DFT results

Calculations on Ba3Zn3In8 (Immm) with r2SCAN meta-GGA yield an average volume of barium atoms by Bader partitioning of 27.9 Å^3, an average volume of zinc atoms by Bader partitioning of 22.3 Å^3 and an average volume of indium atoms by Bader partitioning of 29.5 Å^3.
With r2SCAN meta-GGA, we obtain for Ag3OF2 (C2/m) an average volume of silver atoms by Bader partitioning of 16.7 Å^3, an average volume of oxygen atoms by Bader partitioning of 11.0 Å^3 and an average volume of fluorine atoms by Bader partitioning of 11.8 Å^3.